First-principles data

With DFT-PBE, we obtain for orthorhombic YMg<sub>2</sub>Al (No. 63) a formation energy of -0.18 eV/atom.
With DFT (r2SCAN), we obtain for tetragonal ThAsS (No. 129) a formation energy of -1.76 eV/atom.
Calculations on Ac2NiCoO6 (P21/c) with r²SCAN+U yield a formation energy of -2.49 eV/atom.
With r²SCAN0, we obtain for fluorite-type magnesium difluoride (No. 225) a formation energy of -3.77 eV/atom. When MgF2 (P42/mnm) is measured, the formation enthalpy is -263.5 kcal/mol (single crystal, 298 K).